Ba5Bi3 (P63/mcm, No. 193) / PBEsol (remark: doubtful) / DOS within ~0.4 eV of EF: 0.454 states/eV per atom
MgCo2 (P63/mmc), spins alternating (11-20) planes / PBE / DOS within ~0.4 eV of EF: 1.334 states/eV per atom / largest single-site spin moment (m_max): 0.000 Bohr magnetons
TiPt3SSe7 (P3m1) / LDA / DOS within ~0.4 eV of EF: 0.315 states/eV per atom / largest single-site spin moment (m_max): 0.000 Bohr magnetons
C2NbTa (Cm, No. 8), +1% uniaxial strain along [001], other dimensions held / r²SCAN / DOS within ~0.4 eV of EF: 0.323 states/eV per atom
As3Nb5P3Ta (Cm, No. 8) / r²SCAN / DOS within ~0.4 eV of EF: 0.241 states/eV per atom
HfSi4Ti3 (P21/m, No. 11), +3% biaxial strain in the (001) plane / WC / DOS within ~0.4 eV of EF: 0.441 states/eV per atom
HfO8Ti2V (P2, No. 3), -2% uniaxial strain along [010] / PBE (remark: doubtful) / DOS within ~0.4 eV of EF: 0.258 states/eV per atom / spin polarization around the Fermi energy: 92.60 %
AuCu2Sn3 (Cm), +1.5% biaxial strain in the (001) plane / r²SCAN / DOS within ~0.4 eV of EF: 0.350 states/eV per atom / E(ε) − E(0): 3.523 meV/atom / mean in-plane stress σ∥ (positive = tensile): 1.852 GPa
O4TaW (P-421m, No. 113), -1.5% uniaxial strain along [100] / r²SCAN / DOS within ~0.4 eV of EF: 0.336 states/eV per atom / E(ε) − E(0): 1.414 meV/atom / uniaxial stress (tension positive): -2.423 GPa
Si7Sn9 (Cmm2, No. 35), +1.6% biaxial strain in the (001) plane, other dimensions held / LDA / DOS within ~0.4 eV of EF: 0.092 states/eV per atom
Nb2O8VW (Cmm2, No. 35), -4.5% biaxial strain in the (001) plane, other dimensions held / LAK / DOS within ~0.4 eV of EF: 0.234 states/eV per atom / spin polarization around the Fermi energy: 40.71 % / largest single-site spin moment (m_max): 1.935 Bohr magnetons
L12 Fe3Al (Pm-3m), spins alternating (111) planes / LDA / DOS within ~0.4 eV of EF: 1.200 states/eV per atom / largest single-site spin moment (m_max): 1.803 Bohr magnetons; vs experiment: Fe3Al (Fm-3m): ordered moment = 2.2 μB (for Fe, Fe_I site with eight Fe neighbours, ordered compound)